DFT results

the gas-phase reaction Si(NMe2)3(iPr-amd) → Si(NMe2)3 + iPr-amd (iPr-amd: N,N'-diisopropylacetamidinato) was studied in PBE0-D3(BJ), where its shortest Si-N distance to the leaving group in the reactant geometry equals 1.754 Å, its upper end of the range of Si–N distances to the leaving ligand in the optimized reactant structure equals 3.902 Å, its total Wiberg-Mayer bond order to the leaving ligand equals 0.79, its relaxed force constant of the dissociating bond equals 350 N/m, its Σq_Bader over the atoms of the leaving ligand, reactant state equals -0.80 e and its non-ZPE-corrected dissociation energy to fragments in their unrelaxed geometries equals 436 kJ/mol.